- a 6-atom Au cluster on bare cubic TaN(100), distorted, unreacted with the surface: PBEsol (remark: the same calculation in r2SCAN+rVV10 missed its lab check; the thin slab's layers came apart, and that gain counts as binding; a soft, vacancy-free slab, unlike the real crystal) energy of the heaped or upright form less the flat-lying form 0.38 eV
- amorphous InGaZnO4 quenched at 270 K/ps, In atom (neighbours O at 2.14, 2.14, 2.15, 2.18 and 2.24 Å; nearest metal Zn at 3.08 Å; 2.29 Å from the defect) at an O vacancy (charge +1; the missing O was bonded to 2 In, 1 Ga and 1 Zn; nearest metals Ga at 1.9 Å, Zn at 2.0 Å, In at 2.2 Å, In at 2.3 Å and In at 3.7 Å): HSE06 on r2SCAN geometries (remark: a learned potential made the glass; it may ionize in a larger cell; this form is never the stable one in HSE06) local s spin magnetization inside the PAW sphere 0.031 electrons, α minus β p-electron population in the atom's PAW sphere 0.009 electrons, atomic d spin population ρ_d within the PAW radius 0.003 electrons